DFT results

Q: What does HSEsol give for the (10-11) face of Mo3Ti4 [#166] (film 11.3 angstroms in thickness)?
A: The near-Fermi-level density of states (DOS, window half-width ≈ 0.2 eV) is 0.913 states/eV per atom.